Calculated properties

r2SCAN+U run on CoO5Pb2V in Pnma, #62 finished: formation energy per atom = -1.6 eV/atom
PBE0 run on LT-GePtTi finished: computed smallest valence-to-conduction band separation at the same k-point = 3.29 eV, volumetric mass density = 10.06 g/cm³
r2SCAN+rVV10 run on BrClHg in P2_12_12_1, #19 finished: formation energy per atom = -0.7 eV/atom
DFT (PBE) run on B14Ce3 in Cmmm, #65 finished: formation energy per atom = -0.5 eV/atom
the learned potential PET-MAD, at its own relaxed structure and not DFT's run on Al2Ba3Si3 in P-62m, #189 finished: V0 (MLIP-relaxed structure) = 30.76 Å³ per atom, formation energy ΔEf with structures relaxed and evaluated by a machine-learned interatomic potential = -0.432 eV/atom, formation energy with respect to competing phases, with relaxations and energies from the same ML interatomic potential = 66 meV atom⁻¹
G₀W₀@r2SCAN run on CdMoTeO6 in P-421m, start: r²SCAN finished: min. Eg^dir (G0W0, r2SCAN start) = 5.13 eV, offset of the smallest direct gap above the band gap in G0W0 starting from r2SCAN = 0.06 eV; vs experiment: band gap 3.59 eV (tetragonal)
r2SCAN+U run on CoLi4O6Ti in C2/m, #12 finished: formation energy per atom = -2.3 eV/atom
r2SCAN+rVV10 run on La4NiMn3O12 in R-3 finished: volumetric mass density = 6.93 g/cm³, energy relative to the most stable decomposition products = 1 meV atom⁻¹, cohesive energy per atom = 6.31 eV/atom
r2SCAN+rVV10 run on As2Au3CsNa2 in R-3m, #166 finished: B0 = 34 GPa
DFT (r2SCAN) run on Br4Nb in C2/m, #12 finished: volumetric mass density = 4.43 g/cm³, energy relative to the most stable decomposition products = -11 meV atom⁻¹, cohesive energy per atom = 3.42 eV/atom; vs experiment: Br4Nb (orthorhombic): density 4.77 g/cm³ (X-ray density)
r2SCAN+U run on BiFeO3 in Pbam, #55 finished: modulus of elasticity in shear = 52.4 GPa, E-modulus = 133 GPa
DFT (r2SCAN) run on Ga3Pb3Yb2 in Pmmm, #47 finished: volumetric mass density = 10.24 g/cm³, energy relative to the most stable decomposition products = 127 meV atom⁻¹, cohesive energy per atom = 2.98 eV/atom, DOS(EF) = 0.49 per eV per atom
RPBE run on SSe2Zr in Pnma, #62, compare: elements finished: V_RPBE = 28.69 Å³ per atom, ΔEf (RPBE) = -1.066 eV/atom
DFT (r2SCAN) run on Pb2FeSbO6 in C2/m finished: formation energy per atom = -1.5 eV/atom
DFT (r2SCAN) run on BaNi3In4Ga in P6/mmm finished: atomic volume = 22 Å³ per atom
DFT (r2SCAN) run on CoSiW in P4_122, #91, spin-restricted finished: formation energy per atom = -0.3 eV/atom